Calculated properties

Cu3ZnAl2 (space group No. 74), -2.4% biaxial strain in the (001) plane / DFT-r2SCAN / calculated E_gap: 0.00 eV
C14H24CoN2O15As4 (space group No. 15), on the lattice of C14H24CoN2O15P4 / optB88-vdW+U / largest on-site spin moment: 2.765 Bohr magnetons